hafnium zirconium rhenium silicide HfZrRe₂Si₂ (space group Amm2), under uniaxial strain of -0.75% in the [100] direction | PET-OMAD-S (machine-learned potential) | elastic strain energy: 0.698 meV atom⁻¹ | uniaxial stress σ (positive in tension): -1.891 GPa
copper sulfide CuS (space group P4₂/mmc), under uniaxial strain of +1.6% in the [100] direction | PBEsol | cell length c: 5.897 angstrom | theoretical density: 4.526 g/cm^3 | nearest-neighbor distance averaged over all atoms: 2.266 angstrom | shortest S nearest-neighbour distance: 2.262 angstrom | maximum first-shell S–neighbour separation r_max: 2.276 angstrom [experiment: unstrained CuS (covellite, P63/mmc): density 4.6 g/cm³]